Simulation summary

crystal & case & method & remark & conduction valley energy at k = 0.21·Z (from Γ) relative to the CBM in the undoped host [eV] & Δ energy of the conduction valley 0.21 of the way from Γ to Z above the CBM, doped vs. undoped [eV] & conduction valley energy at R relative to the CB edge, undoped host [eV] & doped-minus-undoped energy of the conduction valley at R relative to the conduction band edge [eV] \\
\hline
InAlP2 (P-4m2) with Ge on 12.5% of the Al sites (1.4×10²¹ cm⁻³) & ordered alloy, periodic array of neutral dopants, at the undoped r2SCAN lattice, no spin-orbit coupling & TASK on r2SCAN geometries & not checked against measurements & 0.113 & -0.076 & 0.117 & 0.021 \\